First-principles data

Crystal & Space group & Case & Functional & Remark & Result \\
\hline
HfO2 & Pca21 & Mg_Hf–Ta_Hf complex, charge -2, spin 1/2, about C1 symmetry, nucleus: O with 1 Ta at 2.03 Å and 2 Hf at 2.11 to 2.15 Å, 2.03 Å from the atom with the most spin & HSE & the electron may be partly the host's own & isotropic ¹⁷O hyperfine coupling a 3.68 MHz; axial ¹⁷O hyperfine coupling b (A∥ = a + 2b) -4.43 MHz; quadrupole coupling eQVzz/h of ¹⁷O 2.54 MHz; field-gradient asymmetry η 0.31; net spin on the atom (in its Voronoi cell) 0.045 electrons; net p spin on the atom (in its PAW sphere) 0.007 electrons \\
bixbyite Y2O3 & - & Co_Y defect, charge +2, spin 3, on the Y site with 6 O at a mean 2.28 Å, about C1 symmetry, nucleus: O with 4 Y at 2.20 to 2.37 Å, 5.39 Å from the atom with the most spin & PBEsol on HSE06 geometries & a lower, rearranged state exists & isotropic ¹⁷O hyperfine coupling a -1.45 MHz; axial ¹⁷O hyperfine coupling b (A∥ = a + 2b) -2.53 MHz; quadrupole coupling eQVzz/h of ¹⁷O 1.17 MHz; net spin on the atom (in its Voronoi cell) 0.101 electrons \\
α-Al2O3 & R-3c & C_Al–Zn_Al complex, charge +1, spin 1/2, about C1 symmetry, nucleus: O with 4 Al at 1.87 to 2.02 Å, 2.53 Å from the atom with the most spin & HSE & - & isotropic ¹⁷O hyperfine coupling a -13.6 MHz; axial ¹⁷O hyperfine coupling b (A∥ = a + 2b) -15.1 MHz; quadrupole coupling eQVzz/h of ¹⁷O 1.13 MHz; field-gradient asymmetry η 0.76; net spin on the atom (in its Voronoi cell) 0.084 electrons; net s spin on the atom (in its PAW sphere) 0.002 electrons \\
ordered Hf0.5Zr0.5O2 & Pc & Al_Zr–N_O complex, polar orthorhombic phase, Hf and Zr in alternate (001) planes, charge +3, spin 1/2, on the O site with 1 Hf and 2 Zr at a mean 2.11 Å, about C1 symmetry, nucleus: O with 1 Al at 1.90 Å, 1 Zr at 2.16 Å and 2 Hf at 2.22 to 2.27 Å, 2.59 Å from the atom with the most spin & r2SCAN on HSE06 geometries & in a test radical the isotropic part was over 25% off the all-electron value & isotropic ¹⁷O hyperfine coupling a -1.28 MHz; axial ¹⁷O hyperfine coupling b (A∥ = a + 2b) -2.32 MHz \\
m-ZrO2 & - & F_O–Ga_Zr complex, charge -1, spin 1/2, on the O site with 3 Zr at a mean 2.09 Å, about C1 symmetry, nucleus: O with 3 Zr at 2.08 to 2.18 Å, 2.48 Å from the atom with the most spin & r2SCAN on HSE06 geometries & this charge is never the stable one; in a test radical the isotropic part was over 25% off the all-electron value & isotropic ¹⁷O hyperfine coupling a -38.2 MHz; axial ¹⁷O hyperfine coupling b (A∥ = a + 2b) -2.98 MHz \\
beta-Ga2O3 & - & Fe_Ga–S_O complex, charge +2, spin 5/2, on the O site with 3 Ga at a mean 1.91 Å and the Ga site with 6 O at a mean 2.00 Å, about C1 symmetry, nucleus: O with 3 Ga at 1.88 to 2.13 Å and 1 Fe at 2.02 Å, 2.02 Å from the atom with the most spin & DD-PBE0 on HSE06 geometries & - & isotropic ¹⁷O hyperfine coupling a -10.9 MHz; axial ¹⁷O hyperfine coupling b (A∥ = a + 2b) -3.06 MHz; quadrupole coupling eQVzz/h of ¹⁷O -2.78 MHz; net spin on the atom (in its Voronoi cell) 0.097 electrons \\
A-La2O3 & - & Zr_La–V_O complex, charge -2, spin 3/2, on the O site with 4 La at a mean 2.39 Å, about C3v symmetry, nucleus: O with 5 La at 2.44 to 2.80 Å, 5.24 Å from the atom with the most spin, mean of 3 alike & r2SCAN on HSE06 geometries & in a test radical the isotropic part was over 25% off the all-electron value & isotropic ¹⁷O hyperfine coupling a 1.04 MHz; axial ¹⁷O hyperfine coupling b (A∥ = a + 2b) 0.20 MHz \\
alpha-quartz SiO2 & P3221 & Mg on Si's site next to interstitial Li, charge +1, spin 1, about C2 symmetry, nucleus: O with 2 Si at 1.59 to 1.64 Å, 2.52 Å from the atom with the most spin, mean of 2 alike & HSE & the ground state is unsure & isotropic ¹⁷O hyperfine coupling a -0.91 MHz; axial ¹⁷O hyperfine coupling b (A∥ = a + 2b) -4.97 MHz; quadrupole coupling eQVzz/h of ¹⁷O -5.07 MHz; field-gradient asymmetry η 0.34; net spin on the atom (in its Voronoi cell) 0.051 electrons; net s spin on the atom (in its PAW sphere) 0.001 electrons \\
α-quartz GeO2 & P3121 & H_i–H_i complex, charge +1, spin 1/2, about C1 symmetry, nucleus: O with 1 H at 0.98 Å and 2 Ge at 1.85 to 1.99 Å, 1.99 Å from the atom with the most spin & r2SCAN on HSE06 geometries & this charge is never the stable one; in a test radical the isotropic part was over 25% off the all-electron value & isotropic ¹⁷O hyperfine coupling a -43.2 MHz; axial ¹⁷O hyperfine coupling b (A∥ = a + 2b) -3.93 MHz \\
rutile TiO2 & P42/mnm & Ni_Ti defect, charge -2, spin 1, about D2h symmetry, nucleus: O with 3 Ti at 1.94 to 1.97 Å, 4.53 Å from the atom with the most spin, mean of 2 alike & r2SCAN on HSE06 geometries & in a test radical the isotropic part was over 25% off the all-electron value & isotropic ¹⁷O hyperfine coupling a -0.51 MHz; axial ¹⁷O hyperfine coupling b (A∥ = a + 2b) -0.30 MHz \\
rutile SnO2 & - & Mo_Sn defect, charge 0, spin 1, about C2h symmetry, nucleus: O with 1 Mo at 2.03 Å and 2 Sn at 2.07 to 2.08 Å, 2.03 Å from the atom with the most spin, mean of 2 alike & DD-PBE0 on HSE06 geometries & - & isotropic ¹⁷O hyperfine coupling a 1.95 MHz; axial ¹⁷O hyperfine coupling b (A∥ = a + 2b) 1.20 MHz; quadrupole coupling eQVzz/h of ¹⁷O 4.88 MHz; net spin on the atom (in its Voronoi cell) 0.047 electrons \\
tetragonal SrTiO3 & I4/mcm & Co on Ti's site, charge +1, spin 1, about C1 symmetry, nucleus: O with 1 Co at 1.85 Å, 1 Ti at 2.14 Å and 4 Sr at 2.69 to 2.76 Å, 1.85 Å from the atom with the most spin & HSE & a lower, rearranged state exists; some of the distortion may be the host's own & isotropic ¹⁷O hyperfine coupling a -3.58 MHz; axial ¹⁷O hyperfine coupling b (A∥ = a + 2b) 12.5 MHz; quadrupole coupling eQVzz/h of ¹⁷O -10.9 MHz; field-gradient asymmetry η 0.06; net spin on the atom (in its Voronoi cell) -0.135 electrons; net s spin on the atom (in its PAW sphere) -0.001 electrons \\
c-BN & - & C_N–O_N complex, charge +1, spin 1/2, about C1 symmetry, nucleus: O with 4 B at 1.61 to 1.67 Å, part of the defect, 2.58 Å from the atom with the most spin & r2SCAN on HSE06 geometries & in a test radical the isotropic part was over 25% off the all-electron value & isotropic ¹⁷O hyperfine coupling a 0.70 MHz; axial ¹⁷O hyperfine coupling b (A∥ = a + 2b) -0.43 MHz \\
hafnon (HfSiO4) & - & vanadium replacing Hf, charge -1, spin 1, about Cs symmetry, nucleus: O with 1 Si at 1.62 Å, 1 V at 2.10 Å and 1 Hf at 2.22 Å, 2.1 Å from the atom with the most spin, mean of 2 alike & r2SCAN on HSE06 geometries & in a test radical the isotropic part was over 25% off the all-electron value & isotropic ¹⁷O hyperfine coupling a 2.56 MHz; axial ¹⁷O hyperfine coupling b (A∥ = a + 2b) -1.01 MHz \\
MgO & Fm-3m & N on O's site next to Na on Mg's site, charge -1, spin 1/2, about C4v symmetry, nucleus: O with 6 Mg at 2.08 to 2.13 Å, 3.01 Å from the atom with the most spin, mean of 4 alike & PBEsol on HSE06 geometries & - & isotropic ¹⁷O hyperfine coupling a 1.85 MHz; axial ¹⁷O hyperfine coupling b (A∥ = a + 2b) -0.17 MHz; quadrupole coupling eQVzz/h of ¹⁷O 0.37 MHz; net spin on the atom (in its Voronoi cell) -0.002 electrons \\